Calculated properties

[r2SCAN+rVV10] ZnN2O6 in #146: layer exfoliation energy = 19.8 meV/Å², E_exfoliation = 40 meV per atom, IE (monolayer) = 7.44 eV, E_vac − E_CBM (monolayer) = 5.36 eV